DFT results

Calculations on Rh(CH2CHCH2)(CO)2_ad on the RhAl(110) facet terminated by both Al and Rh and already bearing C2H5 at a surface density of 4.0 nm⁻² (slab cell with a surface area of 1.01 nm²) with optB88-vdW//rev-vdW-DF2 (remark: the same calculation in rev-vdW-DF2 missed its lab check on clean surfaces; the layer rearranges into a higher form than its reference, and a lower one may exist) yield an Ead (negative = bound) of -2.27 eV and an adsorption energy difference from the bare surface (positive if weaker) of 0.62 eV.